Calculated properties

With GGA-PBEsol, we obtain for orthorhombic ZrTiTaGe₂ in #65 a volume of 16.9 Å³ per atom.
Calculations on tetragonal Hf₅TaFe₄ in #123 with PET-OMat-S (machine-learned potential) yield a volume of 16.3 Å³ per atom.